tetragonal SrFe2P2 (I4/mmm) / r²SCAN+rVV10 / volume 17 Å³/atom
CuPt-ordered Ga2AsP (R3m) / strained cells' stresses (r²SCAN+rVV10) / longitudinal modulus, as AMSET was given it 152 GPa
orthorhombic Ca3In2O6 (0 1 1) (Pmc21) / r2SCAN / surface energy 1.5 J/m2
cubic AlTi4Se8 (2 1 0) (F-43m) / r2SCAN / surface energy 0.4 J/m2
orthorhombic HfPdAu2 (1 0 0) (Pmmn) / r2SCAN / surface energy 1.5 J/m2
LiCa3Te4 (Pm-3m), (100) surface / r²SCAN+rVV10 / surface energy 0.4 J/m2
monoclinic Hf2Cr2C3 (1 0 1) (C2/m) / r2SCAN / work function 3.9 eV
Li3Nb4VO12 (P1) / r2SCAN / formation energy -2.7 eV/atom
monoclinic CrCo3As4 (1 0 1) (Pm) / r2SCAN / surface energy 1.1 J/m2
rhombohedral Ga3O3N (02-21) (R-3m) / r²SCAN+rVV10 (remark: may be polar) / surface energy 2.1 J/m2
orthorhombic SrBiO2I (Cmcm) / HSE06 with spin-orbit coupling / inversion energy by HSE06 (negative if inverted) 4.21 eV / band gap by HSE06 with spin-orbit coupling 3.62 eV / topological band gap by HSE06 0.00 eV
tetragonal GdAuTe2 (P-421m) / Boltzmann equation in r²SCAN / mean width of the phonons, as a share of their frequency, at 300 K by the Boltzmann equation in r2SCAN 35.53 %